| formula | symmetry | functional | result |
|---|---|---|---|
| Sc4GeS2 | Pnma | r²SCAN | density ρ 3.96 g cm⁻³; formation energy with respect to competing phases 25 meV atom⁻¹; crystal binding energy relative to isolated atoms 5.24 eV atom⁻¹; density of states at the Fermi level 0.54 per eV per atom |
| Dy3Pd2Ge3 | Cmcm, #63 | r²SCAN | density ρ 9.42 g cm⁻³; formation energy with respect to competing phases 8 meV atom⁻¹; density of states at the Fermi level 0.28 per eV per atom |